Compound & Space group & System & Functional & Remark & Result \\
\hline
HfZr3N2 & Amm2 & (010) surface, 7.6 Å film & r2SCAN+SOC & - & work function 3.33 eV \\
Pb1 Sr3 Te4 & P4/mmm, No. 123 & neutral native strontium interstitial (Sr$_{i}$), 32-atom cell, μ$_{i}$ = μ$_{i}$(pure element) & r2SCAN+rVV10 & - & formation energy -0.62 eV \\
Sr2Mg4Sn3Ge & C222 & As substituting for Sn (4-fold site), 1 in 9 & r2SCAN meta-GGA & doubtful: it includes the strain energy of another functional's geometry & substitution energy -0.92 eV \\
InB3N4 & P3m1 & (11-20) surface, 4.1 Å film & DFT (PBEsol) & - & calculated smallest direct gap 0.352 eV \\
Al1 Ge1 Ni1 & F$\bar{4}$3m, No. 216 & zinc substitutional on nickel (Zn$_{Ni}$), 1 of 8 replaced & MS-B86bl & - & density of states within about 0.4 eV of the Fermi level 0.278 states/eV per atom \\
Al2 Pd1 Pt1 Zr2 & Amm2, No. 38 & - & HSE06 hybrid DFT & - & calculated band gap 0.00 eV \\
Al3 Ni1 Rh1 Ru1 & P4mm, No. 99 & germanium substitutional on aluminum (Ge$_{Al}$) (next to 6 Al, 4 Ni and 4 Ru), 1 of 12 replaced & r2SCAN meta-GGA & - & lattice constant a 2.983 Å; lattice constant c 8.623 Å; mean distance from the doped site to its 14 nearest neighbours 2.699 Å; change in volume per atom 0.048 % \\
Al3 Co2 Cu4 Pt1 & P3m1, No. 156 & neutral antisite platinum on the aluminum sublattice (Pt$_{Al}$) (11-fold site), 30-atom cell, μ$_{i}$ = μ$_{i}$(pure element) & r2SCAN meta-GGA & - & formation energy -0.58 eV \\